MgIn2SnAs4 [I-42m], In vacancy | r2SCAN+rVV10 with HSE06 band edges (remark: further charges may be stable) | ε(1+/0) − Ev: 0.82 eV | Ec − ε(1+/0): 0.10 eV | ε(0/3−) − Ev: 0.82 eV | Ec − ε(0/3−): 0.09 eV
LuBi3O6 [R-3], Bi on Lu's site, site 3a at 0 0 0 | r2SCAN with HSE06 band edges (remark: further charges may be stable) | FWHM at room temperature of the luminescence from electron capture by a centre of charge +2: 0.65 eV
Al4SbAs3 [P-43m], Sb monovacancy (VSb) | r2SCAN+rVV10 with HSE06 band edges (remark: further charges may be stable) | ZPL position for hole capture by a center of charge -1: 0.93 eV | reorganization energy for hole capture by the q = -1 defect: 0.40 eV | avg. phonon energy (h⁺ capture at q = -1): 26 meV | Huang–Rhys factor (lower bound) for hole capture in the -1 charge state: 15.4 | classical hole capture barrier from the configuration coordinate diagram (initial charge -1): 0.18 eV | emission maximum assuming radiative hole capture by a center of charge -1: 0.54 eV
Mg3N2 [R-3c], (01-12) surface, top layer Mg, then N, from the bulk band edges | DFT-r2SCAN | EA: 2.56 eV
Y2AgAuS4 [P-6m2], (11-20) surface, top layer Y2AgAuS4, then Y2AgAuS4 | r2SCAN+rVV10 | surface energy: 0.72 J m⁻²
4H-SiC [P63mc], B on C's site next to Be on Si's site | DFT-HSE06 (remark: B_C–Be_Si can rearrange into a lower defect) | binding energy (EF = Ev + Eg/2, energy cost of separating the pair): 0.29 eV | binding energy (n-type limit, EF = Ec, energy cost of separating the pair): -1.65 eV | binding energy (neutral pair from neutral constituents, energy cost of separating the pair): 1.71 eV
AgHg2AlTe4 [I-42m], La-on-Hg substitution (LaHg) | DFT-HSE06 | ε(1+/0) − Ev: 0.97 eV | Ec − ε(1+/0): 0.00 eV
KZn4P3 [R-3m], Ni-on-Zn substitution (NiZn), on the 6c site with fractional coordinates (0, 0, 0.2) | DFT-HSE06 | ε(1−/2−) − Ev: 1.11 eV | Ec − ε(1−/2−): 0.08 eV
Cu2HgSiTeS3 [Cm], Hg monovacancy (VHg), in the growth regime where the defect forms most readily | r2SCAN with HSE06 band edges (remark: further charges may be stable) | defect formation energy at the valence band maximum (q = -2): 1.72 eV
Ga2TeSe2 [I41md], Se vacancy | DFT-HSE06 (remark: further charges may be stable) | ε(2+/0) − Ev: 0.47 eV | Ec − ε(2+/0): 2.05 eV | ε(0/2−) − Ev: 1.83 eV | Ec − ε(0/2−): 0.70 eV
Ba3Nb0.5As1.5O8 [R-3m], random solid solution | DFT-r2SCAN | mean nearest-neighbour Nb–O distance: 1.84 Å | mean nearest-neighbour As–O distance: 1.70 Å
Ba2MgMoO6 [Fm-3m], F-on-O substitution (FO) | r2SCAN with HSE06 band edges (remark: further charges may be stable) | ZPL position for hole capture by a center of charge 0: 2.67 eV | reorganization energy for hole capture by the q = 0 defect: 0.90 eV | avg. phonon energy (h⁺ capture at q = 0): 74 meV | Huang–Rhys factor (lower bound) for hole capture in the 0 charge state: 12.2 | classical hole capture barrier from the configuration coordinate diagram (initial charge 0): 0.87 eV | emission maximum assuming radiative hole capture by a center of charge 0: 1.77 eV
Y0.625La0.375VO4 [I4_1/amd], random solid solution | DFT-r2SCAN | mean nearest-neighbour La–O distance: 2.48 Å | mean nearest-neighbour Y–O distance: 2.39 Å
Sn2H3CPO3Cl2 [P-1], (001) surface, ending in Cl over Sn | r2SCAN+rVV10 | average surface stress (fxx + fyy)/2 (positive in tension): -0.1 N/m
2H-WSe2, interstitial Mg (Mg_i) | r2SCAN+rVV10 with HSE06 band edges (remark: further charges may be stable) | ε(2+/1+) − Ev: 1.19 eV | Ec − ε(2+/1+): 0.31 eV
θ-Al2O3, Si-on-Al substitution adjacent to a Mg-on-Al substitution (SiAl–MgAl) | DFT-HSE06 | binding energy ((Mg_Al-Si_Al)[1+] from Mg_Al[0] + Si_Al[1+], energy cost of separating the pair): 0.22 eV | binding energy ((Mg_Al-Si_Al)[0] from Mg_Al[1−] + Si_Al[1+], energy cost of separating the pair): 0.63 eV | binding energy ((Mg_Al-Si_Al)[2−] from Mg_Al[1−] + Si_Al[1−], energy cost of separating the pair): -0.03 eV